Within r2SCAN, a single N-for-O substitution in amorphous-phase InGaZnO₄ (O site, original bond lengths 2.02 Å (Ga) and 2.11, 2.16, 2.29 Å (In)) (remark: a learned potential made the glass; not checked against measurements, and a related check on crystals missed; one site in one model) is found to have a reaction energy Er for occupying the vacant O site from ½N₂ (charge state going from 0 to -1, electron chemical potential at the CBM, negative if downhill) of 0.35 eV and a reaction energy Er for occupying the vacant O site from ½N₂ (charge state going from +2 to -1, electron chemical potential at the CBM, negative if downhill) of 1.38 eV.
atomic O adsorbed on α-cristobalite SiO2(101) with 4.9 Si-CH3 per nm² (adsorbate surface density 0.61 × 10¹⁸ m⁻²) was studied in r2SCAN+rVV10 (remark: at best metastable, as a reacted form is lower in r2SCAN+rVV10), where its Bader charge on the adsorbate (net, positive for electron loss) equals -0.06 e, its E_vac(after adsorption) − E_vac(before adsorption) equals 0.02 eV and its size of the Hirshfeld-partitioned spin moment on the adsorbed species equals 1.89 Bohr magnetons.